{"compound": "ScO2", "space_group": "C2/m", "system": "(010) surface, 10.1 Å film", "method": "LDA", "CBM depth below vacuum [eV]": 2.23}
{"compound": "Cd3Zn2S5", "system": "(100) film, about 8 Å thick ({110} on the underlying cubic axes), with Te for the outermost S", "method": "HSE", "CBM depth below vacuum [eV]": 3.32}